formula & space group & case & method & remark & result \\
\hline
amorphous Si$_{52}$N$_{56}$H$_{16}$ (a model of Si-rich SiN:H at 13 at.% H concentration) & - & reaction Si-H + HF → Si-F + H2 of one molecule with one Si-H bond, at one 1.49 Å bond picked for a low product, with the attacked Si bonded to 1 H and 3 N, and the leaving H to 1 Si, at the transition state & r2SCAN+rVV10 & the glass is a bond-switching model & wavenumber of the imaginary mode with the remaining glass immobilised 571 cm^-1; distance between the attacked Si and the leaving H 1.78 Å; Si–F distance (attacked atom to the molecule's F) 2.29 Å; distance between the F of the molecule and the transferred H 1.38 Å; separation between the leaving and transferred hydrogen atoms 0.85 Å \\
polar orthorhombic (Pca21) Hf0.5Zr0.5O2 with Ge on 6.25% of the cation sites & - & (111) film at +2% biaxial strain, one quasi-random Hf15Zr15Ge2O64 cell, uniform polarization reversal with the polar and spacer layers swapping roles & r2SCAN+rVV10 & this method missed its lab check; another path to the same state is lower; real films switch at far lower fields & intrinsic E$_c$ from the steepest slope of the path (forward) 8.3 MV/cm; intrinsic coercive field from the maximum slope of the switching path, backward 8.4 MV/cm \\
Al$_7$BN$_8$ & Cm, no. 8 & zirconium-on-boron substitution, ordered alloy & DFT (r2SCAN) & the spin is unsure & number of unpaired electrons in the +1 charge state 0.0; number of unpaired electrons in the 0 charge state 1; number of unpaired electrons in the -1 charge state 0.0; m$_{loc}$(Zr), q = 0, PAW-sphere projection 0.56 μ_B \\
SiHF$_3$ on W(110) & - & - & detailed balance with unit sticking on optB88-vdW//rev-vdW-DF2 & the same calculation in rev-vdW-DF2 missed its lab check on binding energies; some starts fell apart, so it may be short-lived & log10(k$_d$/s⁻¹) for desorption at 200 °C 12.6; log10(k$_d$/s⁻¹) for desorption at 300 °C 12.9; log10(k$_d$/s⁻¹) for desorption at 400 °C 13.1 \\
ZrSiO4 & I41/amd & vacancy of O next to a vacancy of Si, in its lowest form at each charge & DFT (r2SCAN) & not checked against measurements & relaxation volume ΔV$_{rel}$ of the -3 charge state, Fermi energy at the valence band edge 8.8 Å^3; V$_{rel}$ (q = -3, E$_F$ = CBM) -4.5 Å^3 \\
(2×2)-O_fcc/Ir(111) at θ_O = 0.25 & - & Si atom (in Cl2Si; bonded to 2 Cl, and to O and Ir of the surface) of reacted Si2Cl6 (split into Cl2Si (on Ir and O), Cl3OSi (with O from the slab, on Ir) and Cl (on Ir)), adsorbed at an areal density of 0.98/nm² & RPBE ΔSCF on r2SCAN+rVV10 geometries & its lab check passed, but had no case like this; other products may be lower & Si 2p3/2 core-level binding energy relative to E$_F$ (calibrated against one experimental peak) 101.42 eV \\
model SiOCH: methylated a-SiO$_2$, 2.8 Si-CH$_3$ nm⁻², 1.4 OH nm⁻² & - & reaction OH* + Hhfac → hfac* + H2O (Hhfac = hexafluoroacetylacetone (enol)), A = 1.45 nm² per cell & ωB97M-V//r2SCAN+rVV10 & not checked against measurements; one patch of a glass that a learned potential made; the slab may have a lower form & reaction energy from the separated reactants to the adsorbed products -0.22 eV; reaction energy to the fully separated products, referenced to the separated reactants 0.01 eV; gaseous product desorption energy 0.23 eV \\
breakdown of CH$_2$OH already adsorbed on nickel (111) into CH$_2$* and OH* & - & - & rev-vdW-DF2 & - & transition-state C–O bond length for the bond being broken 1.95 Å; magnitude of the imaginary vibrational wavenumber at the saddle point, slab kept rigid 303 cm^-1; Bader charge on the adsorbate in the transition state (net) -0.52 e; zero-point energy correction to the forward activation energy -0.09 eV \\
the aqueous cleavage of the B-O bond of [B(OH)2F-OSiH3]⁻ (a cluster model of borosilicate glass) by water (helped by H3PO4) & - & 3 further explicit waters, etchant at 1 mol/L, dissociative path & B3LYP-D4/C-PCM & this method missed its lab check & free energy difference at 25 °C between the two points that fix the ωB97M-V barrier (upper minus lower) 31.5 kJ/mol \\
hydrogen-terminated 4H-SiC(000$\bar{1}$) surface with bilayer-high steps & - & band of the bend of SiH bonded to three C (2 modes per cell) at the reacting site before the step SiH2(g) + H* → SiH3* (at a surface Si atom at a step's edge; with very narrow terraces), in-plane cell area of 2.6 nm² & r2SCAN+rVV10 & not checked against measurements; less sure, as it couples to atoms that were held & surface-normal component of the infrared intensity per cell 19 km/mol \\
outward diffusion of N at the Si-terminated hexagonal MoSi2(10-11) surface & - & areal density 1.4 N atoms/nm², from the strongest binding site no more than 2.15 Å below the surface to the strongest one on it & BEEF-vdW on rescaled rev-vdW-DF2 geometries & not checked against measurements & overall barrier height excluding zero-point energy 0.14 eV \\
binding of F⁻ to [GeF$_5$(H$_2$O)]⁻ in water to give [GeF$_6$]²⁻ and H$_2$O & - & - & ωB97M-V/SMD//B3LYP-D4 with 12 explicit outer waters plus a DLPNO-CCSD(T) correction found without them & the same calculation in ωB97M-V/SMD missed its lab check; the method's mean absolute error on like measurements is 2.3 log units & log10 of the stability constant at 25 °C 3.7 \\